{"formula": "amorphous In-Ga-Zn oxide (In:Ga:Zn = 1:3:2)", "case": "O atom (neighbours Ga at 1.93 Å (which has 5 O), Ga at 1.94 Å (5 O), Zn at 2.04 Å (5 O), In at 2.16 Å (5 O)), defect-free, quenched sample 7", "xc": "HSE06 ΔSCF on r2SCAN geometries", "remark": "not checked against measurements; a learned potential made the glass", "core-level O 1s binding-energy shift (relative to its element's mean in the defect-free film) [eV]": 0.23}